Relaxed structures from a DFT study of Al in place of Hf at the 180° domain wall on (010) in polar orthorhombic (Pca21) HfO2

They can include metastable forms and reference structures, such as a clean host or a free molecule. Learned potentials proposed many of the starting structures, and made any amorphous part.

The defect with the wall at one place (AlHf71O144, charge -1), relaxed in r2SCAN+rVV10:
216
Lattice="5.1112 5.1266 0 -5.1112 5.1266 0 -0.0006 -0.0001 44.4468" pbc="T T T"
O -1.342 1.513 0.009
O 1.227 3.731 0.016
O -1.33 3.97 0.001
O 3.781 3.97 0.001
O -3.893 6.187 -0.003
O 1.219 6.187 -0.003
O -1.342 6.64 0.009
O 1.227 8.858 0.016
Hf 0.024 2.476 1.189
Hf -2.54 5.208 1.187
Hf 2.571 5.208 1.187
Hf 0.024 7.603 1.189
O 1.787 1.848 2.183
O -0.763 5.816 2.178
O 4.349 5.816 2.178
O 1.787 6.975 2.183
O -0.868 3.29 2.786
O -3.42 4.373 2.786
O 1.692 4.373 2.786
O -0.868 8.416 2.786
Hf -2.613 2.7 3.827
Hf 2.498 2.7 3.827
Hf -0.058 4.959 3.823
Hf -0.058 10.086 3.823
O -1.313 1.345 4.761
O -3.867 6.306 4.76
O 1.244 6.306 4.76
O -1.313 6.472 4.761
O 1.242 3.758 5.171
O -1.312 3.893 5.171
O 3.799 3.893 5.171
O 1.242 8.884 5.171
Hf -0.03 2.375 6.115
Hf -2.586 5.269 6.117
Hf 2.525 5.269 6.117
Hf -0.03 7.501 6.115
O 1.838 1.877 7.064
O -0.715 5.761 7.063
O 4.396 5.761 7.063
O 1.838 7.004 7.064
O -0.725 3.203 7.798
O -3.278 4.43 7.798
O 1.834 4.43 7.798
O -0.725 8.33 7.798
Hf -2.582 2.7 8.77
Hf 2.529 2.7 8.77
Hf -0.027 4.928 8.768
Hf -0.027 10.055 8.767
O -1.294 1.309 9.673
O -3.848 6.313 9.672
O 1.263 6.313 9.672
O -1.294 6.435 9.673
O 1.255 3.754 10.113
O -1.299 3.866 10.114
O 3.812 3.866 10.114
O 1.255 8.881 10.113
Hf -0.015 2.354 11.046
Hf -2.571 5.26 11.048
Hf 2.541 5.26 11.048
Hf -0.014 7.481 11.045
O 1.863 1.868 11.982
O -0.69 5.741 11.981
O 4.421 5.741 11.982
O 1.863 6.995 11.982
O -0.698 3.185 12.726
O -3.25 4.419 12.727
O 1.86 4.418 12.726
O -0.698 8.312 12.726
Hf -2.564 2.686 13.703
Hf 2.549 2.686 13.702
Hf -0.009 4.913 13.699
Hf -0.007 10.039 13.702
O -1.273 1.294 14.597
O -3.828 6.299 14.598
O 1.284 6.298 14.593
O -1.273 6.421 14.595
O 1.269 3.739 15.034
O -1.284 3.85 15.037
O 3.826 3.853 15.036
O 1.27 8.865 15.036
Hf 0.002 2.344 15.979
Hf -2.549 5.245 15.983
Hf 2.552 5.244 15.978
Hf 0.001 7.464 15.982
O -0.671 5.722 16.906
O 4.415 5.739 16.917
O -3.242 6.975 16.912
O 1.872 6.977 16.911
O -3.24 4.392 17.64
O 1.867 4.398 17.643
O -0.7 8.306 17.638
O -0.685 3.171 17.654
Hf -2.533 2.658 18.634
Hf 2.55 2.672 18.639
Hf 0.016 4.9 18.647
Hf 0.009 10.027 18.616
O -3.818 6.269 19.518
O 1.325 6.266 19.543
O -1.248 6.423 19.512
O -1.236 1.292 19.585
O 3.841 3.864 19.948
O 1.276 8.824 19.922
O 1.275 3.709 19.959
O -1.276 3.855 19.964
Hf -2.577 5.219 20.894
Hf 2.607 5.231 20.949
Hf -0.005 7.485 20.902
Hf 0.007 2.32 20.972
O -3.257 6.977 21.817
O -0.813 5.803 21.886
O 1.771 6.918 21.896
O 4.375 5.763 22.043
O -3.373 4.411 22.488
O 1.76 4.397 22.512
O -0.699 8.325 22.541
O -0.756 3.22 22.552
Al 0.127 9.927 23.404
Hf -2.543 2.659 23.522
Hf 2.572 2.67 23.491
Hf 0.027 5.027 23.503
O 1.026 1.098 24.508
O 3.843 4.215 24.587
O 1.249 3.631 24.708
O -1.365 4.143 24.675
O 1.106 6.313 24.66
O -1.46 6.596 24.748
O 1.209 8.786 24.659
O 3.546 6.687 24.916
Hf -0.176 2.698 25.839
Hf -2.792 5.139 25.788
Hf 2.456 5.111 25.808
Hf -0.167 7.856 25.82
O 3.2 3.353 26.82
O 0.644 4.486 26.839
O 0.612 9.605 26.847
O -1.908 3.386 26.892
O 0.744 1.867 27.417
O -1.863 5.928 27.443
O 3.248 5.905 27.505
O 0.702 7.038 27.453
Hf -0.095 5.336 28.428
Hf -2.627 7.6 28.444
Hf -0.085 0.213 28.471
Hf 2.472 7.601 28.455
O 1.192 3.821 29.419
O -1.359 3.989 29.447
O 3.751 3.976 29.425
O 1.191 8.956 29.431
O 1.174 1.276 29.827
O 1.163 6.389 29.837
O -1.392 6.546 29.834
O -1.379 1.415 29.854
Hf -0.086 2.789 30.749
Hf -2.646 5.026 30.746
Hf 2.462 5.022 30.739
Hf -0.09 7.902 30.747
O -1.947 3.293 31.74
O 3.163 3.289 31.732
O 0.617 4.51 31.737
O 0.608 9.638 31.73
O 0.606 1.954 32.466
O -1.946 5.839 32.466
O 3.156 5.835 32.467
O 0.602 7.084 32.47
Hf -0.084 0.218 33.397
Hf -0.081 5.345 33.402
Hf -2.636 7.57 33.396
Hf 2.475 7.568 33.397
O 1.205 3.833 34.345
O -1.349 3.949 34.346
O 3.761 3.948 34.344
O 1.204 8.961 34.343
O 1.193 1.264 34.78
O -1.364 1.389 34.782
O 1.193 6.39 34.783
O -1.364 6.517 34.782
Hf -0.071 2.772 35.679
Hf -2.628 5.003 35.676
Hf 2.484 5.002 35.677
Hf -0.071 7.899 35.679
O -1.93 3.274 36.66
O 3.182 3.274 36.66
O -4.482 4.495 36.66
O 0.63 4.494 36.661
O 0.612 1.94 37.393
O -1.941 5.823 37.392
O 3.17 5.823 37.392
O 0.611 7.067 37.393
Hf -0.075 0.2 38.331
Hf -0.075 5.326 38.331
Hf -2.629 7.559 38.329
Hf 2.482 7.559 38.329
O 1.21 3.808 39.287
O -1.344 3.944 39.287
O 3.767 3.944 39.287
O 1.21 8.935 39.287
O 1.205 1.227 39.695
O -1.352 1.398 39.696
O 1.205 6.353 39.695
O -1.352 6.524 39.696
Hf -0.046 2.742 40.624
Hf -2.602 5.002 40.62
Hf 2.509 5.002 40.62
Hf -0.046 7.868 40.624
O -1.781 3.34 41.681
O 3.33 3.34 41.681
O -4.333 4.4 41.68
O 0.778 4.4 41.68
O 0.652 1.879 42.274
O -1.898 5.859 42.269
O 3.213 5.859 42.269
O 0.652 7.005 42.274
Hf 2.423 2.495 43.257
Hf -0.141 5.222 43.255
Hf 4.97 5.222 43.255
Hf 2.423 7.622 43.257

The defect with the wall at one place (AlHf71O144, charge -1), relaxed in r2SCAN+rVV10:
216
Lattice="5.1112 5.1266 0 -5.1112 5.1266 0 -0.0006 -0.0001 44.4468" pbc="T T T"
O -1.344 1.508 0.002
O 1.24 3.722 0.016
O -1.316 3.966 0.01
O 3.795 3.966 0.01
O -3.897 6.18 -0.003
O 1.214 6.18 -0.003
O -1.344 6.635 0.002
O 1.24 8.848 0.016
Hf 0.02 2.474 1.179
Hf -2.539 5.208 1.179
Hf 2.573 5.208 1.179
Hf 0.02 7.601 1.179
O 1.789 1.853 2.179
O -0.765 5.821 2.177
O 4.346 5.821 2.177
O 1.789 6.98 2.179
O -0.859 3.29 2.79
O -3.413 4.384 2.79
O 1.698 4.384 2.79
O -0.859 8.416 2.79
Hf -2.614 2.707 3.818
Hf 2.497 2.707 3.818
Hf -0.059 4.966 3.816
Hf -0.059 10.092 3.816
O -1.319 1.352 4.761
O -3.874 6.317 4.761
O 1.237 6.317 4.761
O -1.319 6.479 4.761
O 1.241 3.766 5.172
O -1.314 3.903 5.172
O 3.797 3.903 5.172
O 1.241 8.893 5.172
Hf -0.037 2.387 6.108
Hf -2.593 5.28 6.109
Hf 2.518 5.28 6.109
Hf -0.037 7.514 6.108
O 1.83 1.889 7.065
O -0.725 5.776 7.064
O 4.386 5.776 7.064
O 1.83 7.015 7.065
O -0.731 3.216 7.799
O -3.286 4.447 7.8
O 1.825 4.447 7.799
O -0.731 8.342 7.799
Hf -2.593 2.717 8.763
Hf 2.518 2.717 8.763
Hf -0.038 4.944 8.762
Hf -0.038 10.071 8.762
O -1.309 1.326 9.675
O -3.864 6.333 9.674
O 1.247 6.333 9.674
O -1.309 6.453 9.675
O 1.243 3.772 10.115
O -1.312 3.886 10.115
O 3.8 3.886 10.115
O 1.243 8.899 10.115
Hf -0.031 2.376 11.041
Hf -2.587 5.28 11.041
Hf 2.524 5.28 11.042
Hf -0.031 7.503 11.04
O 1.845 1.889 11.984
O -0.71 5.765 11.983
O 4.402 5.765 11.984
O 1.845 7.016 11.983
O -0.715 3.207 12.728
O -3.269 4.445 12.729
O 1.841 4.445 12.728
O -0.715 8.333 12.728
Hf -2.586 2.712 13.697
Hf 2.527 2.712 13.696
Hf -0.03 4.937 13.695
Hf -0.029 10.064 13.697
O -1.298 1.32 14.598
O -3.854 6.328 14.6
O 1.257 6.328 14.595
O -1.299 6.447 14.597
O 1.247 3.766 15.037
O -1.306 3.878 15.039
O 3.804 3.881 15.039
O 1.248 8.894 15.04
Hf -0.025 2.373 15.973
Hf -2.575 5.275 15.977
Hf 2.526 5.275 15.972
Hf -0.024 7.494 15.977
O 1.844 1.879 16.913
O -0.696 5.752 16.906
O 4.391 5.768 16.916
O 1.851 7.011 16.909
O -3.266 4.431 17.648
O 1.838 4.434 17.646
O -0.723 8.334 17.644
O -0.712 3.198 17.658
Hf -2.57 2.698 18.631
Hf 2.514 2.712 18.633
Hf -0.021 4.928 18.642
Hf -0.024 10.059 18.614
O -3.858 6.315 19.521
O 1.28 6.31 19.526
O -1.292 6.45 19.504
O -1.276 1.32 19.577
O 3.804 3.893 19.95
O 1.244 8.878 19.935
O 1.241 3.756 19.967
O -1.31 3.881 19.972
Hf -2.599 5.27 20.883
Hf 2.567 5.277 20.933
Hf -0.036 7.514 20.886
Hf -0.027 2.344 20.965
O 1.862 1.917 21.799
O -0.783 5.812 21.845
O 1.801 7.005 21.828
O 4.383 5.776 22.007
O -3.363 4.478 22.522
O 1.726 4.463 22.532
O -0.7 8.382 22.544
O -0.787 3.248 22.568
Al 0.089 9.939 23.397
Hf -2.635 2.74 23.502
Hf 2.528 2.788 23.474
Hf -0.081 4.988 23.514
O 1.025 1.121 24.393
O 1.144 6.316 24.488
O -1.419 6.566 24.503
O -1.528 1.551 24.664
O 3.817 4.137 24.683
O 1.228 3.707 24.829
O -1.365 4.07 24.832
O 1.171 8.862 24.765
Hf -2.771 5.311 25.726
Hf -0.143 2.455 25.765
Hf 2.479 5.272 25.77
Hf -0.129 7.613 25.768
O 1.346 1.649 26.968
O -1.243 6.104 26.997
O 1.316 6.786 27.01
O 3.885 6.109 27.081
O -0.973 8.629 27.233
O -0.894 3.461 27.316
O -3.486 4.266 27.268
O 1.645 4.3 27.319
Hf -2.482 2.602 28.31
Hf 2.599 2.615 28.31
Hf -5.053 5.114 28.331
Hf 0.04 5.141 28.299
O 3.852 4.093 29.535
O 1.296 8.746 29.54
O 1.297 3.619 29.561
O -1.264 4.112 29.555
O -3.93 6.269 29.629
O -1.382 6.598 29.645
O -1.387 1.462 29.683
O 1.169 6.261 29.663
Hf -0.084 2.694 30.739
Hf -2.637 5.047 30.733
Hf 2.476 5.04 30.73
Hf -0.074 7.803 30.733
O -4.414 4.44 31.748
O -1.857 3.298 31.766
O 3.263 3.291 31.758
O 0.704 4.438 31.767
O 0.751 1.863 32.385
O -1.804 5.861 32.388
O 3.296 5.855 32.398
O 0.744 6.997 32.399
Hf -0.025 0.169 33.368
Hf -0.022 5.299 33.376
Hf -2.577 7.554 33.369
Hf 2.534 7.551 33.374
O 1.254 3.783 34.349
O 3.81 3.936 34.349
O 1.253 8.912 34.345
O -1.301 3.937 34.35
O -1.322 1.369 34.761
O -3.88 6.349 34.755
O 1.232 6.35 34.764
O -1.325 6.498 34.759
Hf -0.029 2.738 35.667
Hf -2.587 4.98 35.665
Hf 2.527 4.978 35.666
Hf -0.029 7.866 35.667
O -1.879 3.253 36.661
O 3.233 3.253 36.662
O -4.433 4.462 36.661
O 0.679 4.461 36.663
O 0.658 1.909 37.382
O -1.898 5.803 37.382
O 3.214 5.803 37.383
O 0.656 7.037 37.383
Hf -0.042 0.173 38.318
Hf -0.042 5.3 38.317
Hf -2.597 7.537 38.317
Hf 2.514 7.538 38.316
O 1.242 3.783 39.288
O -1.313 3.925 39.288
O 3.798 3.925 39.288
O 1.242 8.91 39.288
O -1.326 1.38 39.69
O -3.881 6.328 39.69
O 1.23 6.328 39.691
O -1.326 6.506 39.691
Hf -0.019 2.722 40.614
Hf -2.575 4.983 40.612
Hf 2.536 4.983 40.612
Hf -0.02 7.849 40.614
O -1.738 3.335 41.692
O -4.292 4.369 41.691
O 0.819 4.369 41.691
O -1.738 8.462 41.692
O 0.671 1.852 42.264
O -1.882 5.852 42.262
O 3.229 5.852 42.262
O 0.671 6.978 42.264
Hf 2.426 2.488 43.243
Hf -0.133 5.207 43.242
Hf 4.978 5.207 43.242
Hf 2.426 7.615 43.243
